First-principles data

DFT-r2SCAN gives an As_i center in wurtzite zinc(II) oxide (No. 186) (net charge +3 e) (remark: its structure depends on the supercell's size) a d(As–O) for the 2 closest O atoms of 1.80 Å, a radial force constant kr between As and each of its 2 nearest O neighbours of 16.1 eV/Å², a d(As–O) for the 3rd nearest O atom of 1.87 Å and an As–O stretching force constant for the 3rd nearest O atom of 10.5 eV/Å².